Simulation summary

r2SCAN+rVV10 shifted to the HSE06 gap predicts that RbPSe2S (space group Immm) has a calculated excess of the optical onset over the energy gap of 0.29 eV, a direct absorption onset at α = 10 μm⁻¹ of 2.99 eV, a 589 nm absorption coefficient due to k-conserving transitions of 0.70 per μm and a maximum theoretical PV efficiency for a 0.5-micrometer-thick absorber (direct absorption only) of 16.8 %.
r2SCAN predicts that V2CrMn3 (space group No. 123) has an absolute value of the nuclear quadrupole coupling constant of chromium of 6.65 MHz and a highest Cr NQR frequency of 3.32 MHz.
r2SCAN+rVV10 predicts that Mg3InBi (space group No. 2) has an electronic density of states at the Fermi level N(E_F) of 0.37 per eV per atom.
r2SCAN predicts that Mg3NiRu2Sn3 (space group No. 189) has a λ_dip (reflectance) of 520 nm and a reflectance at the dip minimum of 38 %.